Calculated properties

HfSn₂Se₆ [R-3, #148], +2.4% uniaxial strain along [11-20] by rVV10 → N(E) within ~0.2 eV of EF 0.338 states/eV per atom, E_strain 3.139 meV per atom, uniaxial tensile stress (negative in compression) 1.481 GPa
AuAg [I41/amd] by WC → N(E) within ~0.2 eV of EF 0.284 states/eV per atom, average band velocity magnitude at EF 11.62 10⁵ m/s
Ca2ZnIn3 [Cm] by DFT (r2SCAN) → N(E) within ~0.2 eV of EF 0.324 states/eV per atom, orientationally averaged unscreened plasma frequency 3.698 eV, ρ0λ averaged over transport directions 24.18 10⁻¹⁶ Ω m²
Ni₂Sn [Pmmn, #59] by hybrid DFT (HSE06) → N(E) within ~0.2 eV of EF 0.265 states/eV per atom